First-principles data

Calculations on Al2PdIrSr (P4/nmm) with r²SCAN yield a CIE L* of 80, a redness (a*) of 1, a b* value of 2 and a C*_ab of 2.

Calculations on Rh2LaSrO6 (Pmn21) with r²SCAN yield a ρλ product along the least favorable axis of 44.6 ×10⁻¹⁶ Ω m² and a transport spin polarization P_t of -100 %.

Calculations on Sn2Ir2RhMgY3 (Amm2) with r²SCAN yield an imaginary part of the dielectric constant due to interband transitions at 3 eV of 14 and an imaginary part of the dielectric constant due to interband transitions at 5 eV of 8.7.

Calculations on PtGeTe (P213) with r²SCAN shifted to the HSE06 gap yield a direct contribution to the absorption coefficient at 589 nm of 56 per μm and a photovoltaic efficiency limit of a 0.5 μm film from direct optical transitions of 11.3 %.